## Sr2RuN2 (I4/mmm)
PET-MAD-S 1.6 (machine-learned potential) results
GH: 27.17 GPa
E_Hill: 71.76 GPa
second-order elastic constant C11: 73.77 GPa
second-order elastic constant C12: 58.69 GPa
second-order elastic constant C13: 46.63 GPa
second-order elastic constant C33: 176.9 GPa

## Bi3O4I (P4/mmm)
DFT (PBEsol) results
GH: 35.80 GPa
E_Hill: 91.16 GPa
second-order elastic constant C11: 145.1 GPa
second-order elastic constant C12: 78.07 GPa
second-order elastic constant C13: 34.87 GPa

## Zr2AuAg (Pmm2)
PET-OMat-S (machine-learned potential) results
GH: 31.47 GPa
E_Hill: 86.33 GPa
Poisson's ratio νH in the Hill approximation: 0.371
longitudinal wave velocity of the polycrystalline aggregate: 3.885 km/s
isotropic aggregate VS: 1.757 km/s
Debye temperature derived from elastic moduli: 217.9 K

## Au4Se4Br3Cl (P1)
PET-OMAD-S+D3(BJ) (machine-learned potential) results
GH: 11.57 GPa
E_Hill: 30.62 GPa
maximum zone-centre phonon frequency ω_max of the modelled cell: 311.6 cm-1
alloy formation enthalpy from the P-1 parent compounds AuSeCl and AuSeBr: 0.919 meV per atom
Poisson's ratio νH in the Hill approximation: 0.323
longitudinal wave velocity of the polycrystalline aggregate: 2.392 km/s